Formula, Symmetry, System, Method, Remark, Result
monoclinic Ga₃AsS₃, Cm, free holes, r2SCAN with spin–orbit coupling, -, "S (900 K, doping 1e+18 cm⁻³) 669 μV K⁻¹; S (900 K, doping 1e+19 cm⁻³) 475 μV K⁻¹; S (900 K, doping 1e+20 cm⁻³) 278 μV K⁻¹; S (900 K, doping 1e+21 cm⁻³) 87 μV K⁻¹"
rhombohedral ZnZr(SO₄)₃, R3c, free holes, r2SCAN with spin–orbit coupling, "The holes are so heavy that they may hop rather than move in bands, which the calculation assumes", "S (900 K, doping 1e+18 cm⁻³) 817 μV K⁻¹; S (900 K, doping 1e+19 cm⁻³) 619 μV K⁻¹; S (900 K, doping 1e+20 cm⁻³) 420 μV K⁻¹; S (900 K, doping 1e+21 cm⁻³) 220 μV K⁻¹"
hexagonal AlPO₄, P6₂22, electron carriers, HSE06 with spin–orbit coupling, -, "S (900 K, doping 1e+18 cm⁻³) -558 μV K⁻¹; S (900 K, doping 1e+19 cm⁻³) -362 μV K⁻¹; S (900 K, doping 1e+20 cm⁻³) -178 μV K⁻¹"
strontium fluorapatite (Sr₅(PO₄)₃F), -, electron carriers, HSE06 with spin–orbit coupling, -, "S (900 K, doping 1e+18 cm⁻³) -542 μV K⁻¹; S (900 K, doping 1e+19 cm⁻³) -345 μV K⁻¹; S (900 K, doping 1e+20 cm⁻³) -162 μV K⁻¹"
rhombohedral GaRhF₆, R3̄, free holes, HSE06 with spin–orbit coupling, "The holes are so heavy that they may hop rather than move in bands, which the calculation assumes", "S (900 K, doping 1e+18 cm⁻³) 882 μV K⁻¹; S (900 K, doping 1e+19 cm⁻³) 684 μV K⁻¹; S (900 K, doping 1e+20 cm⁻³) 485 μV K⁻¹; S (900 K, doping 1e+21 cm⁻³) 285 μV K⁻¹"
pyrochlore Sc₂Si₂O₇, Fd3̄m, electron carriers, HSE06 with spin–orbit coupling, -, "S (900 K, doping 1e+18 cm⁻³) -896 μV K⁻¹; S (900 K, doping 1e+19 cm⁻³) -698 μV K⁻¹; S (900 K, doping 1e+20 cm⁻³) -500 μV K⁻¹; S (900 K, doping 1e+21 cm⁻³) -303 μV K⁻¹"
monoclinic Ba₅Si₈O₂₁, C2/c, electron carriers, HSE06, -, "S (900 K, doping 1e+18 cm⁻³) -531 μV K⁻¹; S (900 K, doping 1e+19 cm⁻³) -334 μV K⁻¹; S (900 K, doping 1e+20 cm⁻³) -148 μV K⁻¹"
monoclinic CaTe₂O₅, P2₁/c, electron carriers, r2SCAN with spin–orbit coupling, -, "S (900 K, doping 1e+18 cm⁻³) -669 μV K⁻¹; S (900 K, doping 1e+19 cm⁻³) -471 μV K⁻¹; S (900 K, doping 1e+20 cm⁻³) -277 μV K⁻¹; S (900 K, doping 1e+21 cm⁻³) -110 μV K⁻¹"